tetragonal As2Co3Pd [P4mm], double counting: fixed, bands: r2scan, kelvin: 300 | r²SCAN+DMFT at 300 K with a fixed double counting, paramagnetic | DMFT-calculated electronic gap of the paramagnet: 0.0 eV | largest persistent on-site moment along one axis in the paramagnetic DMFT solution: 0.52 μB | largest DMFT instantaneous on-site magnetic moment (z component): 1.53 μB
tetragonal Al17Fe9Zn [I4mm] | r²SCAN | cell volume per atom: 12.7 A^3/atom
tetragonal GaMn2Zn [I4/mmm], (112) slab | r²SCAN | specific surface energy: 1.28 J/m²
MgAl2Se4 [Pm] | AFQMC on cohesion (with the RPA's size correction) | atomisation energy per atom calculated with AFQMC: 3.90 eV per atom | ratio of the correlation contribution to the total cohesive energy: 35 %